DFT results

Within r2SCAN, interstitial C at the Σ11 (113)[1-10] symmetric tilt grain boundary in fluorite CoSi2 (1.07 solute atoms per nm²) (remark: not checked against measurements) is found to have a segregation energy relative to the equivalent site in bulk CoSi2 (negative if bound), most stable site of -1.27 eV.